Calculated properties

Sc3RuGa3Ge2 in P31m, neutral antisite Ga on the Ge sublattice (Ga_Ge), 54-atom cell, from the pure elements; DFT-HSE06 (remark: doubtful: it includes the strain energy of another functional's geometry); defect formation energy: 0.29 eV
Ta2Te3, neutral Ta vacancy (V_Ta) (11-fold site) in a sheet, 30-atom cell; r²SCAN+SOC; electronic density of states near the Fermi level (within about 0.4 eV): 0.372 states/eV per atom
Co2AgCu2 in R3m, Al substitutional on Cu (Al_Cu) (next to 6 Co and 6 Cu), 1 in 14; DFT-r2SCAN; electronic density of states near the Fermi level (within about 0.4 eV): 0.551 states/eV per atom; spin polarisation near the Fermi level: -50.08 %; largest local magnetic moment (spin contribution): 2.010 μB
Ba2HfZrF12 in C222; DFT (LDA) (remark: doubtful: it includes the strain energy of another functional's geometry); mixing energy relative to BaZrF6 and BaHfF6 in the Cmme structure: -0.008 meV per atom